First-principles data

Pt₂Si₂S₃O₃ (space group Cm, #8); hybrid DFT (HSE06) (remark: doubtful: it includes the strain energy of another functional's geometry); energy of mixing from PtSiS3 and PtSiO3 in the C2/m structure 20.67 meV/atom